Computed values

Compound; Space group; System; Theory; Volume [Å³ per atom]
orthorhombic ordered PdSn0.5Ge0.5; Pmn21; -3% uniaxial strain along [100]; DFT (LDA); 16.9
tetragonal ordered BaTi0.5Zr0.5O3; P4/mmm; at 6 GPa; DFT-PBEsol; 13.3
ScInN2; C2; -; DFT-PBE; 12.3
tetragonal KLuIrO4; I4mm; -; SevenNet-l3i5 (machine-learned potential); 13.3